* reaction Ti(C6H6)* → Ti(cyclo[CCHCHCHCHCH])* + H* on Al-terminated γ-TiAl(110): rev-vdW-DF2 C-H distance in the transition state (breaking bond) 1.71 Å, magnitude of the transition state's imaginary frequency (rigid slab) 1161 cm-1, net Bader charge on the adsorbate in the transition state -0.63 e, zero-point correction to the forward barrier -0.21 eV
* 180° DW on (21-30) in wurtzite-type Al0.870Sc0.130N, IDB* with kinks 2.5 u.c. apart, migration step = shift of the existing kinks, one random sample, N = 216 sites: PBEsol on r²SCAN+rVV10 geometries (remark: not checked against measurements) wall energy 236 mJ/m²